{"formula": "beta-Ga₂O₃", "sg": "C2/m, no. 12", "case": "Ca substitutional on Ga adjacent to a C substitutional on O (CaGa–CO), charge 0, spin 1/2, on the O site with 3 Ga at a mean 1.91 Å and the Ga site with 6 O at a mean 2.00 Å, about C1 symmetry, nucleus: Ca with 5 O at 2.16 to 2.34 Å and 1 C at 2.58 Å, part of the defect, 2.58 Å from the atom with the most spin", "xc": "HSE06", "remark": "the isotropic part lacks core polarization", "a_iso for calcium-43 [MHz]": -19.4, "anisotropic ⁴³Ca hyperfine constant b (A∥ = a + 2b) [MHz]": -2.64}